DFT (r2SCAN) predicts that Ta$_{0.7}$Mg$_{0.3}$O$_{2.05}$ in contact with GaN (remark: a learned potential made the glass) has an insulator density of 6.276 g/cm³ and an insulator's optical permittivity of 3.546. DFT (r2SCAN) predicts that amorphous Si0.7Sn0.3O2 on GaN (remark: a learned potential made the glass) has an insulator density of 3.022 g/cm³ and an insulator's optical permittivity of 2.376. DFT (r2SCAN) gives amorphous Tm0.9Zn0.1O1.45 on Ge (remark: a learned potential made the glass; this method failed its lab check) an insulator density of 8.772 g/cm³ and an insulator's optical permittivity of 3.795. DFT (r2SCAN) predicts that Ta$_{0.6}$Mg$_{0.4}$O$_{1.9}$ in contact with Si (remark: a learned potential made the glass; this method failed its lab check) has an insulator density of 6.147 g/cm³ and an insulator's optical permittivity of 3.558. DFT (r2SCAN) gives Mg$_{0.9}$La$_{0.1}$O$_{1.05}$ in contact with Ge (remark: a learned potential made the glass; this method failed its lab check) an insulator density of 3.427 g/cm³ and an insulator's optical permittivity of 3.068. DFT (r2SCAN) predicts that La$_{0.6}$Lu$_{0.4}$O$_{1.5}$ in contact with ML MoS$_2$ (remark: a learned potential made the glass; this method failed its lab check) has an insulator density of 7.266 g/cm³ and an insulator's optical permittivity of 4.047. DFT (r2SCAN) gives amorphous Hf0.7Ta0.3O2.15 on SiGe3 (remark: a learned potential made the glass; this method failed its lab check) an insulator density of 8.324 g/cm³ and an insulator's optical permittivity of 4.123. DFT (r2SCAN) gives ZnO$_{0.73}$N$_{0.18}$ in contact with 4H-SiC (remark: a learned potential made the glass) an insulator density of 5.049 g/cm³ and an insulator's optical permittivity of 4.873. DFT (r2SCAN) predicts that amorphous BLaO3 on GaN (remark: a learned potential made the glass) has an insulator density of 4.724 g/cm³ and an insulator's optical permittivity of 3.303. DFT (r2SCAN) gives amorphous Zr0.6Si0.4O2 on 4H-SiC (remark: a learned potential made the glass) an insulator density of 3.829 g/cm³ and an insulator's optical permittivity of 3.316. DFT (r2SCAN) predicts that AlLaO$_3$ in contact with Ga$_2$AsSb (remark: a learned potential made the glass; this method failed its lab check) has an insulator density of 4.780 g/cm³ and an insulator's optical permittivity of 3.421. DFT (r2SCAN) predicts that amorphous Mg0.6B0.4O1.2 on GaN (remark: a learned potential made the glass) has an insulator density of 2.448 g/cm³ and an insulator's optical permittivity of 2.427. DFT (r2SCAN) predicts that La$_{0.8}$Ta$_{0.2}$O$_{1.7}$ in contact with Si (remark: a learned potential made the glass; this method failed its lab check) has an insulator density of 6.634 g/cm³ and an insulator's optical permittivity of 4.224. DFT (r2SCAN) predicts that Ti$_{0.8}$Nb$_{0.2}$O$_{2.1}$ in contact with GaN (remark: a learned potential made the glass) has an insulator density of 3.519 g/cm³ and an insulator's optical permittivity of 4.627. DFT (r2SCAN) gives Y$_{0.7}$Hf$_{0.3}$O$_{1.41}$N$_{0.16}$ in contact with 4H-SiC (remark: a learned potential made the glass) an insulator density of 6.248 g/cm³ and an insulator's optical permittivity of 4.072. DFT (r2SCAN) gives amorphous Zr0.8Si0.2O1.71N0.19 on GaN (remark: a learned potential made the glass) an insulator density of 4.679 g/cm³ and an insulator's optical permittivity of 4.270. DFT (r2SCAN) gives Sn$_{0.7}$La$_{0.3}$O$_{1.85}$ in contact with InAs (remark: a learned potential made the glass; this method failed its lab check) an insulator density of 6.226 g/cm³ and an insulator's optical permittivity of 3.986. DFT (r2SCAN) predicts that Ga$_2$Zr$_2$O$_7$ in contact with Si (remark: a learned potential made the glass; this method failed its lab check) has an insulator density of 4.960 g/cm³ and an insulator's optical permittivity of 3.834. DFT (r2SCAN) gives amorphous Ga0.7Y0.3O1.5 on 4H-SiC (remark: a learned potential made the glass) an insulator density of 4.977 g/cm³ and an insulator's optical permittivity of 3.458. DFT (r2SCAN) gives SiO$_{0.44}$N$_{1.04}$ in contact with Ge (remark: a learned potential made the glass; this method failed its lab check) an insulator density of 2.609 g/cm³ and an insulator's optical permittivity of 3.225. DFT (r2SCAN) gives amorphous Mg0.9Sr0.1O0.73N0.18 on GaN (remark: a learned potential made the glass) an insulator density of 3.040 g/cm³ and an insulator's optical permittivity of 3.431. DFT (r2SCAN) predicts that amorphous Ti0.6Ga0.4O1.31N0.33 on 4H-SiC (remark: a learned potential made the glass) has an insulator density of 4.104 g/cm³ and an insulator's optical permittivity of 4.850. DFT (r2SCAN) gives amorphous Si1O0.8N0.8 on In2AsP (remark: a learned potential made the glass; this method failed its lab check) an insulator density of 2.489 g/cm³ and an insulator's optical permittivity of 2.884. DFT (r2SCAN) predicts that amorphous Si0.6Nb0.4O2.2 on InP (remark: a learned potential made the glass; this method failed its lab check) has an insulator density of 2.787 g/cm³ and an insulator's optical permittivity of 2.722. DFT (r2SCAN) predicts that Si$_{0.7}$Al$_{0.3}$O$_{1.85}$ in contact with GaN (remark: a learned potential made the glass) has an insulator density of 2.286 g/cm³ and an insulator's optical permittivity of 2.199. DFT (r2SCAN) predicts that Al$_{0.6}$Mg$_{0.4}$O$_{1.3}$ in contact with 4H-SiC (remark: a learned potential made the glass) has an insulator density of 2.862 g/cm³ and an insulator's optical permittivity of 2.675. DFT (r2SCAN) gives amorphous Al0.6Hf0.4O1.7 on Si (remark: a learned potential made the glass; this method failed its lab check) an insulator density of 5.740 g/cm³ and an insulator's optical permittivity of 3.253. DFT (r2SCAN) gives amorphous Ta0.6Ti0.4O2.3 on monolayer MoTe2 (remark: a learned potential made the glass; this method failed its lab check) an insulator density of 5.520 g/cm³ and an insulator's optical permittivity of 4.055. DFT (r2SCAN) gives MgSiO$_3$ in contact with GaAs (remark: a learned potential made the glass; this method failed its lab check) an insulator density of 2.592 g/cm³ and an insulator's optical permittivity of 2.401. DFT (r2SCAN) predicts that Al$_2$Zr$_2$O$_7$ in contact with ML WS$_2$ (remark: a learned potential made the glass; this method failed its lab check) has an insulator density of 4.207 g/cm³ and an insulator's optical permittivity of 3.596. DFT (r2SCAN) gives P$_{0.9}$Ga$_{0.1}$O$_{2.4}$ in contact with Ge (remark: a learned potential made the glass; this method failed its lab check) an insulator density of 2.085 g/cm³ and an insulator's optical permittivity of 2.036. DFT (r2SCAN) predicts that La$_{0.9}$Ga$_{0.1}$O$_{1.5}$ in contact with SiGe (remark: a learned potential made the glass; this method failed its lab check) has an insulator density of 5.923 g/cm³ and an insulator's optical permittivity of 4.072.